Calculated properties

[PBEsol at r2SCAN's lattice] ZrHfO4 (Pc), Y–N defect pair (Y(Zr)–N(O)), C1-symmetry defect of charge 0 at a 3-fold coordinated oxygen site, polar orthorhombic structure with alternating (001) layers of hafnium and zirconium: bond length r(N–O) in the defect centre = 1.519 Å